Calculated properties

compound & space group & system & method & remark & final number of silicon vacancies (V_Si) & number of displaced atoms remaining (interstitial, off-site or antisite) & N$_{repl}$ (same-species replacements) & final PKA displacement [Å] \\
\hline
Si & Fd-3m & recoiling Si atom, bonded to 4 Si, 144-atom cell at 0 K, kicked along [0.29 0 -1], 44° from pointing at a bonded neighbour, on a line that passes 1.4 Å from the Si atom 4.3 Å ahead, one trajectory after a recoil of 24.8 eV & r2SCAN molecular dynamics & may depend on the cell's size, as an interstitial ended nearer an image of its vacancy; from the last frame, without relaxing & 1 & 2 & 3 & 4.2 \\